* Ti3Mn3Sn2 in P-6m2, -0.5% uniaxial strain along [0001]: PBE (remark: doubtful) magnetization M 0.66 Bohr magnetons per atom
* Ag₂InCrF₇ in Imma: r2SCAN magnetization M 0.34 Bohr magnetons per atom
* BaSr₃Mn₄O₁₂ in P-6m2: PBE+U magnetization M 0.00 Bohr magnetons per atom
* NaV2O4 in Fd-3m: PBEsol magnetization M 0.42 Bohr magnetons per atom